CuHg2AlSe2S2 (space group Fmm2, orthorhombic) / HISS / atomic volume 23.4 Å³/atom
FeB4 (iron tetraboride) (space group Immm, orthorhombic) / GGA-PBEsol (remark: without LO-TO splitting) / ω_max(Γ) 977 cm-1